Compound & Case & Method & Remark & Result \\
\hline
polar orthorhombic (Pca21) ZrO2 with Ce on 12.5% of the cation sites & (111) film at -2% biaxial strain, one quasi-random Zr28Ce4O64 cell, single domain, axis 1 the long one and 3 along the polarization as counted from fluorite & r2SCAN meta-GGA & not checked against measurements & elastic constant C$_{11}$ 368 GPa; elastic constant C$_{22}$ 390 GPa; elastic constant C$_{33}$ 385 GPa; elastic constant C$_{23}$ 141 GPa; elastic constant C$_{13}$ 130 GPa; elastic constant C$_{12}$ 156 GPa \\
gaseous CrO2F & name: fluorodioxochromium & ωB97M-V without VV10//ωB97X-D3(BJ) & - & total dipole moment 0.83 D \\